{"formula": "4H-carborundum", "case": "P(Si)–Be(Si) pair, 4H, -1 charge state, two Si sites coordinated by 4 C (1.88–1.89 Å) and by 4 C (1.89–1.90 Å) respectively", "xc": "r2SCAN", "remark": "such values missed their lab check", "initial-state ΔBE(C 1s) vs. defect-free crystal (single atom at r = 1.1 Å from defect center) [eV]": -0.48, "initial-state ΔBE(C 1s) vs. defect-free crystal (single atom at r = 2.1 Å from defect center) [eV]": -1.37, "initial-state C 1s core-level binding-energy shift relative to the perfect crystal, averaged over 2 atoms 2.4 Å from the defect center [eV]": 0.41, "Si 2p BE(defective) − BE(pristine), initial state only, 2-atom mean for the lower-valued of 2 kinds of site at 2.6 Å from the defect centre [eV]": -0.51, "Si 2p BE(defective) − BE(pristine), initial state only, 2-atom mean for the higher-valued of 2 kinds of site at 2.6 Å from the defect centre [eV]": -0.39, "initial-state C 1s core-level binding-energy shift relative to the perfect crystal, averaged over 2 atoms 3.0 Å from the defect center [eV]": -1.38}